adlayer of Cp on Si-terminated hexagonal MoSi2(10-11), A = 1.78 nm² / rev-vdW-DF2 (remark: not checked against measurements) / mean formation energy per adsorbate at 0.6 per nm², against CH4(g) and H2(g) 5.33 eV / mean formation energy per adsorbate at 1.7 per nm², against CH4(g) and H2(g) 5.50 eV
CHCHCHCHC* dissociation to CCHCHCHC* + H* at the (0001) surface of ruthenium / rev-vdW-DF2 (remark: this method missed its lab check) / forward activation barrier from the adsorbed reactant 0.15 eV
bare monoclinic HfO2(-111), band of the Mo-Cl stretch of Cl bonded to Mo (one mode per cell) at the reacting site after the step MoO2Cl2 → MoO2Cl* + Cl*, 1.3 nm² cell / rev-vdW-DF2 (remark: such values missed their lab check in r2SCAN+rVV10; the product may have lower forms) / harm. freq. 403 cm-1
dried amorphous SiO2, with strained, exposed Si and 1.4 free OH per nm², reaction Ru(tmm)(CO)3 → Ru(tmm)(CO)2* + CO (Ru(tmm)(CO)3 = tricarbonyl(trimethylenemethane)ruthenium), 1.45 nm² cell / HSE06-D3(BJ)//r2SCAN+rVV10 (remark: not checked against measurements; one patch of a glass that a learned potential made; the slab has a lower form) / final-state energy with products adsorbed, relative to reactants at infinite separation 0.67 eV / ΔE_rxn (separated reactants → separated products) 0.85 eV / reaction energy for desorption of the gaseous product 0.18 eV
the gas-phase reaction Ta(OMe)5 + SiH4 → TaH(OMe)4 + SiH3(OMe) / ωB97M(2)//PBE0-D3(BJ) (remark: not checked against measurements; the saddle lies below the separated products) / apparent enthalpy barrier of the single step at 298 K, relative to infinitely separated reactants 27.1 kJ mol⁻¹
decomposition of surface-bound NH3 to surface-bound NH2 and H on Rh(111) with 3.0 coadsorbed CH2CHCH2 per nm², A = 1.01 nm² / harmonic transition-state theory on rev-vdW-DF2 (remark: this method missed its lab check on clean surfaces' barriers) / log10 kf(200 °C) in s⁻¹ 3.5 / log10 kf(300 °C) in s⁻¹ 5.3 / log10 kf(400 °C) in s⁻¹ 6.6 / log₁₀(k_−1/s⁻¹), reverse step, per site with θ = 1 for each reacting adsorbate, T = 300 °C 4.1 / log10(sr) at 300 °C, with sr the reactive sticking coefficient without blocking by the layer -5.1
β-Si3N4(0001) surface terminated with 6.0 NH2 and 6.0 NH per nm², band of the scissor of NH2 bonded to two Si (one mode per cell) at the reacting site after the step N-MoF5* + NH3 → N-MoF4(NH2)* + HF (earlier: MoF6 binds at N-H and loses F as HF; one surface proton had also moved), simulation cell of 1.5 nm² / r2SCAN+rVV10 (remark: such values missed their lab check in r2SCAN+rVV10; the product may have lower forms) / harm. freq. 1575 cm-1 / ν̃_harm with H replaced by ²H 1148 cm-1
single gas-phase pair of neutral Cl and Tc atoms, spin-polarized (unrestricted), lowest state found / scalar-relativistic LDA (remark: unlike r2SCAN's) / number of unpaired electrons (nα − nβ) at r = 1.3 Å 0.00 / number of unpaired electrons (nα − nβ) at r = 1.4 Å 0.00 / number of unpaired electrons (nα − nβ) at r = 1.5 Å 2
HfF4(100), reaction Hf(PMe3)2* + 4 F* → Hf vacancy + HfF4(PMe3)2(g) at a top Hf atom (originally bonded to 6 F), 1.52 nm² cell / rev-vdW-DF2//r2SCAN+rVV10 (remark: not checked against measurements; a state may be metastable) / desorption energy of the volatile etch product 2.87 eV
L12 Pt3In (Pm-3m, #221), r²SCAN geometry / r2SCAN+SOC + Boltzmann transport with a constant mean free path (remark: the same calculation in r2SCAN missed its lab check) / ordinary Hall coefficient R0 in the weak-field limit at 295 K (negative for electron-like carriers) 3.00 ×10⁻¹⁰ m³/C
gaseous MnO3⁺, triplet, rearranged, cation of: manganese trioxide / ωB97X-D3(BJ) / shortest Mn–O distance 1.555 Å
NiAl (Pm-3m, #221), off-center O_Al / PBEsol + defect scattering theory (remark: not checked against measurements) / dρ_0/dc (c → 0) 11.4 μΩ cm per at.%
hydroxylated rutile-SnO2(110) carrying 4.7 terminal OH nm⁻² and 4.7 bridging OH nm⁻², reaction O-H* + O-Sn(NMe2)3* → (O)2Sn(NMe2)2* + HNMe2 (later ligand exchange; following O-H* + Sn(NMe2)4 → O-Sn(NMe2)3* + HNMe2; the grafted Sn is bonded to one O and one OH of the surface), surface supercell of 1.29 nm² / HSE06-D3(BJ)//r2SCAN+rVV10 (remark: r2SCAN+rVV10 missed its lab check on barriers; a lower path may exist; sensitive to the slab's thickness) / ΔE‡ 0.36 eV
*SiBrCH3 → *CH3 + *SiBr on the Si-terminated (110) facet of Mo3Si / rev-vdW-DF2 (remark: this method missed its lab check) / forward activation barrier from the adsorbed reactant 1.31 eV
pristine TiN (100) facet, C atom (in C8H10O2Ru; bonded to O and Ru; C-O 1.20 Å, C-Ru 1.84 Å) of the adsorbed product of the step Ru(dmbd)(CO)3 → Ru(dmbd)(CO)2* + CO* (dmbd = 2,3-dimethylbutadiene), adsorption density 0.86 nm⁻² / r2SCAN ΔSCF on r2SCAN+rVV10 geometries (remark: its lab check passed, but had no case like this; the product may have lower forms) / Fermi-referenced C 1s XPS binding energy calibrated to a single measured peak 285.78 eV
bare (110)-oriented molybdenum surface, surface Mo atom (bonded to H and 10 Mo; level with the adsorbate-free surface's top heavy atom; one of 4 alike) beside the adsorbed product of the step SiH3* → SiH2* + H* (earlier: SiH4 dissociates at its bond to H), adsorption density 0.89 nm⁻² / r2SCAN ΔSCF on r2SCAN+rVV10 geometries (remark: its lab check passed, but had no case like this; the product may have lower forms) / Fermi-referenced Mo 3d5/2 XPS binding energy calibrated to a single measured peak 227.73 eV / Mo 3d5/2 binding energy shift relative to the substrate peak -0.16 eV / initial-state contribution to the Mo 3d5/2 core-level shift relative to the substrate peak -0.03 eV / screening component of the substrate-referenced molybdenum 3d5/2 binding-energy shift -0.13 eV
amorphous phase of In-Ga-Zn-O with 1:4:1 cation stoichiometry, Ga atom (bonded to 4 O at 1.83 to 1.92 Å), sample 2, generated by quenching, no defect introduced / LAK on r2SCAN geometries (remark: such values missed their lab check; a learned potential made the glass; the sign means little, as η is near 1) / gallium-71 quadrupolar coupling C_Q -20.4 MHz
amorphous In-Ga-Zn oxide (In:Ga:Zn = 1:2:1), Ga atom (with a share of the trapped electrons; neighbours O at 1.89, 1.91 and 2.00 Å; nearest metal In at 2.76 Å; 1.65 Å from the defect) at an O vacancy (charge 0; the missing O was bonded to 1 In, 2 Ga and 1 Zn; nearest metals Ga at 1.6 Å, In at 1.7 Å, Ga at 2.5 Å, Zn at 2.6 Å and In at 3.8 Å) / r2SCAN ΔSCF (remark: not checked against measurements; a learned potential made the glass) / Ga 2p XPS binding energy shift vs. the mean over Ga atoms in the defect-free film -0.78 eV
free-standing (111) slab of polar orthorhombic (Pca21) Hf0.5Zr0.5O2 with 5 cation layers, polar axis along c, alternating Hf and Zr planes, 1 OH⁻ adsorbed on the positive surface and 1 H⁺ on the negative surface per 45 Å² cell / r2SCAN+rVV10 (remark: not checked against measurements) / average cation Bader charge in cation layer 1 (counted from the positive polar surface) 2.65 e / average cation Bader charge in cation layer 2 (counted from the positive polar surface) 2.67 e / average cation Bader charge in cation layer 3 (counted from the positive polar surface) 2.67 e / average cation Bader charge in cation layer 4 (counted from the positive polar surface) 2.68 e / average cation Bader charge in cation layer 5 (counted from the positive polar surface) 2.65 e
Bi(NMe2)3 adsorbed on hydroxylated α-Al2O3(0001), with 15.3 bridging OH per nm², coverage 0.73 per nm², intact / r2SCAN+rVV10 / deformation energy of the substrate 0.12 eV / deformation energy of the adsorbate 0.35 eV / adsorbate-slab interaction energy, excluding deformation energies -1.68 eV / nonlocal correlation contribution to the adsorption energy (dispersion) -0.61 eV
2Si+1Ga-backed N dangling-bond trap near Si3N4 on polar-face Al0.25Ga0.75N, 1.4 Å into the amorphous Si3N4 from interface 1, the metal face, (0001), of Al0.25Ga0.75N against Si3N4 / TASK (remark: one site in one model; one charge is only metastable; the glass itself may hold the carrier; the same calculation in HSE06 missed its lab check) / energy of the 0/-1 transition level relative to the valence-band edge of Al0.25Ga0.75N 0.31 eV
antipolar Pbca-ZrO2 with 9.38% of the host cations replaced by strontium and 4.69% of the oxygen sites left vacant to compensate, zero stress, one Zr29Sr3O61 special quasirandom structure (SQS) / r²SCAN (remark: not checked against measurements) / E − E_Pca2_1 -21.0 meV per formula unit
bare (100)-oriented copper surface, Si atom (in C3H9Si; bonded to 3 C, and to 2 Cu of the surface) of the adsorbed product of the step SiMe3(NMe2) → SiMe3* + NMe2*, adsorption density 0.99 nm⁻² / r2SCAN ΔSCF on r2SCAN+rVV10 geometries (remark: its lab check passed, but had no case like this; the product may have lower forms) / Fermi-referenced Si 2p3/2 XPS binding energy calibrated to a single measured peak 99.60 eV
gas-phase reaction ZrBr4 → ZrBr3 + Br / r2SCAN-D4//PBE0-D3(BJ) (remark: not checked against measurements) / enthalpy of reaction at 298 K 413.0 kJ mol⁻¹